Simulation summary

According to HSE06, the neutral Tl self-interstitial in TlMgO6I in P312 (27-atom cell, from the pure elements) (remark: doubtful: it includes the strain energy of another functional's geometry) has a formation energy of 3.69 eV. According to HSE12s, the (010) face of AlZnZr2 in Amm2 (10.1 Å film) has a computed band gap of 0.00 eV. At the PET-OMat-S (machine-learned potential) level, Ti3Zr3Ge2Si in P-62m shows an elastic constant C44 of 90.82 GPa, a Poisson's ratio (Hill average) of 0.269, a longitudinal speed of sound in a polycrystal of 5.996 km/s, a transverse speed of sound in a polycrystal of 3.369 km/s and an elastic Debye temperature of 425.4 K. At the MACE-MPA-0 (machine-learned potential) level, Ga substituting for Al in Pt7Al in Fm-3m (1 in 4) shows a substitution energy of 0.94 eV. At the MACE-MPA-0 (machine-learned potential) level, Ta incorporated on the Gd sublattice (site 1 of 3) in monoclinic gadolinium oxide (1 in 12) shows a substitution energy of 3.26 eV. According to TM, the (110) face of Sc4Y in I4/m (5.2 Å film) has a density of states within about 0.2 eV of the Fermi level of 2.545 states/eV per atom. According to r²SCAN, a neutral vacancy on the Pb sublattice (site 1 of 2) in Pb4CaS5 in Immm (30-atom cell, from the pure elements) has a formation energy of 2.73 eV. At the GAM level, a neutral vacancy on the Pd sublattice in Zn3Pd in C2/m (32-atom cell, Pd-rich) (remark: doubtful: it includes the strain energy of another functional's geometry) shows a formation energy of 2.41 eV.